Crystal & Space group & Method & Remark & Result \\
\hline
Cs4Au2BiSb & Amm2 & r2SCAN50 & - & mean atomic volume 43.0 Å^3/atom \\
OsTlCl$_6$ & R-3m, no. 166 & r2SCAN+rVV10 & - & heat of formation -0.86 eV/atom \\
Cu$_2$CdSnSTe$_3$ & Cm, no. 8 & DFT (LDA) & doubtful: it includes the strain energy of another functional's geometry & heat of formation -0.21 eV/atom \\
AuAlS$_2$ & P3m1, no. 156 & AFQMC & - & cohesive energy per atom 4.016 eV/atom \\
ordered Hf$_{0.5}$Zr$_{0.5}$Mo$_2$ & F-43m, no. 216 & DFT (r2SCAN) & - & mean atomic volume 18.1 Å^3/atom \\
BaSr$_2$W$_2$O$_9$ & R3m, no. 160 & r2SCAN+D3(BJ) & - & electron effective mass m* 0.89 m_e \\
Rb2NaZrOF5 & I4mm & DFT (LDA) & doubtful & directional harmonic mean hole mass ⟨1/m$_h$*⟩⁻¹ 3.582 m_e \\
As2Al2N3P & Pmm2 & DFT-PBEsol & - & mean atomic volume 14.1 Å^3/atom \\
Pd4SiGe & Imma & DFT (r2SCAN) & - & mean atomic volume 15.0 Å^3/atom \\
Pt$_3$STe$_3$Se$_2$ & R3, no. 146 & DFT (LDA) & doubtful: it includes the strain energy of another functional's geometry & heat of formation -0.37 eV/atom \\
Na$_2$BiIO$_6$ & Fm-3m, no. 225 & DFT (LDA) & without LO-TO splitting & maximum zone-center phonon frequency (no LO-TO splitting) 661 1/cm \\
ordered MgSe$_{0.75}$S$_{0.25}$ & P6$_3$mc, no. 186 & DFT (LDA) & doubtful: it includes the strain energy of another functional's geometry & energy of mixing ΔE$_{mix}$ (reference states: MgSe and MgS, both in space group P63mc) 2.853 meV per atom \\